DFT results

Q: What does r2SCAN+rVV10 give for Ca6PN (space group C2/m, No. 12)?
A: The electrons outside the atoms per formula unit is 0.79.

Q: What does r²SCAN give for Ca2Au4Al3Sn (space group P-4m2)?
A: The states at the Fermi level per eV per atom of its element (Ca 3d) is 0.40, the states at the Fermi level per eV per atom of its element (Au 5d) is 0.093, the states at the Fermi level per eV per atom of its element (Al 3p) is 0.51, the states at the Fermi level per eV per atom of its element (Sn 5s) is 0.038 and the states at the Fermi level per eV per atom of its element (Sn 5p) is 0.29.

Q: What does r²SCAN give for Tb5DyN6 (space group C2/m, No. 12)?
A: The distance to the next valence band is 0.00 eV.

Q: What does r²SCAN give for La7Os4C9 (space group C2/m, No. 12)?
A: The states at the Fermi level per eV per atom of its element (La 5d) is 0.44, the states at the Fermi level per eV per atom of its element (La 4f) is 0.064, the states at the Fermi level per eV per atom of its element (Os 5d) is 0.33 and the states at the Fermi level per eV per atom of its element (C 2p) is 0.095.

Task: estimate the r2SCAN+rVV10 result for Rb2PtP2 (space group Cmcm).
Answer: electron density of states mass 2.5 m_e, effective density of conduction states at 300 K 1e+20 per cm³, distance to the next conduction band 0.10 eV, hole mass 0.53 m_e, hole density of states mass 4.3 m_e and effective density of valence states at 300 K 2.2e+20 per cm³

Q: What does r2SCAN+rVV10 give for CaSc2Te4 (space group Imma, No. 74)?
A: The nearest neighbours (Sc–Te) is 2.88 Å and the nearest neighbours (Ca–Te) is 3.06 Å.

Task: estimate the r²SCAN result for NiInZrSe3 (space group Cmcm).
Answer: states at the Fermi level 0.35 per eV per atom

Task: estimate the r²SCAN result for LaGa2Sn (space group P4/mmm, No. 123).
Answer: electrons per atom (filled shells, La 5d) 2.5, band centre from the Fermi level (filled shells, La 5d) -2.57 eV, electrons per atom (filled shells, La 4f) 0.2, band centre from the Fermi level (filled shells, La 4f) -1.34 eV, electrons per atom (filled shells, Ga 4s) 1.3 and band centre from the Fermi level (filled shells, Ga 4s) -5.53 eV

Q: What does r²SCAN give for Y2ScPtAu2In3 (space group Amm2, No. 38)?
A: The mean Bader basin volume (Y) is 15.6 Å³, the mean Bader basin volume (Sc) is 12.2 Å³, the mean Bader basin volume (Pt) is 25.6 Å³, the mean Bader basin volume (Au) is 29.9 Å³ and the mean Bader basin volume (In) is 22.0 Å³.

Task: estimate the r²SCAN result for VRu3 (space group Pmm2, No. 25).
Answer: colour CIELAB (L*) 86, colour CIELAB (a*) -1, colour CIELAB (b*) -2 and colour CIELAB (C*) 2

Q: What does r²SCAN give for La4RhGe (space group C2/c, No. 15)?
A: The electrons per atom (filled shells, Ge 4s) is 1.4, the band centre from the Fermi level (filled shells, Ge 4s) is -8.00 eV, the electrons per atom (filled shells, Ge 4p) is 2.9 and the band centre from the Fermi level (filled shells, Ge 4p) is -1.85 eV.

Q: What does r2SCAN+rVV10 give for CaBi2Cu2O4Te2 (space group I4/mmm)?
A: The reflectance (450 nm) is 19 %, the reflectance (550 nm) is 11 %, the reflectance (633 nm) is 9 % and the reflectance (650 nm) is 10 %.